First-principles data

formula & symmetry & system & theory & remark & result \\
\hline
GaAs(100)-(2×2), ending in As dimers with one H each & - & band of the bend of AsH bonded to As and two Ga (the lower in wavenumber of 2 such; 4 modes per cell), supercell cross-section 1.3 nm² & r2SCAN+rVV10 & - & intensity-weighted band center in the harmonic approximation 546 1/cm; harmonic frequency ω of the deuterated analog (D for H) 392 1/cm \\
bare W(110) slab & - & surface W atom (bonded to 10 W, and to O and C of the adsorbate; 0.1 Å above the adsorbate-free surface's top heavy atom; one of 2 alike) beside reacted Mo(CO)6 (split into C5MoO5 (on W) and CO (on W)), surface coverage 0.88 nm⁻² & r2SCAN+rVV10 & other products may be lower & min. W-W bond distance 2.74 angstrom; maximum bond distance r$_{max}$(W–W) 3.19 angstrom; W–O bond length to the adsorbate 2.04 angstrom; W–C bond length to the adsorbate 2.19 angstrom \\
quartz (SiO$_2$) & P3$_2$21 & palladium interstitial ($\mathrm{Pd_{i}}$), most stable configuration on the diffusion path & PBEsol & a rival form or path lies close; not checked against measurements & relaxation volume in charge state 0 14.0 Å3 \\
B in place of Al at the 180° domain wall on (10-10) in wurtzite AlN & - & the zigzag inversion boundary IDB*, charge 0, one defect per 185 Å² of wall & HSE06 on r2SCAN+rVV10 geometries & not checked against measurements & binding energy of the defect to the domain wall, positive for attraction 0.169 eV; absolute domain-to-domain energy difference of the defect 0.000 eV \\
Ni$_2$Si & Pnma & free-standing (010) slab, 0.18 nm thick,, 1 ML thick & r²SCAN & not checked against measurements; magnetic here, unlike the bulk, perhaps spuriously & excess energy with respect to bulk at 0 K 1.456 eV per atom; energy relative to bulk, normalised to the nominal surface area (T = 0 K) 2.02 J/m2 \\
Si(001)-(2×1) surface terminated with hydrogen except at the reaction site & - & band of the Si-Si stretch of SiH2 bonded to Cl and Si (mixed with the motion of the slab's own bonds; one mode per cell) at the reacting site after the step SiH2Cl2(g) → SiH2Cl* + Cl* (at the two atoms of one dimer (bare Si and bare Si)), supercell cross-section 2.4 nm² & PBEsol & not checked against measurements; the product may have lower forms & absolute IR intensity A per cell (E-field perpendicular to the surface) 1.3 km/mol \\
Mn at the Σ11 (113)[1-10] symmetric tilt grain boundary in fcc Ir & - & substituting for Ir 1.3 Å from the boundary plane, one solute atom per 0.86 nm² & r²SCAN & this method missed its lab check & solute segregation energy, referenced to a substitutional site in bulk Ir (negative values favour segregation) -0.11 eV \\
beta-Si$_3$N$_4$ & - & oxygen atom occupying a nitrogen lattice site (ON), 2c site, 3-fold coordinated by silicon, average site–Si distance 1.73 Å & DD-RSH-CAM & this method missed its lab check & (1+/1-) CTL above the VBM 4.64 eV; (1+/1-) CTL below the CBM 2.25 eV \\